Ta3Ir5 (Cmmm), neutral Ir vacancy (V_Ir) (site 1 of 3), 32-atom host supercell by vdW-DF-C09 → DOS near E_F (about ±0.4 eV) 0.690 states/eV per atom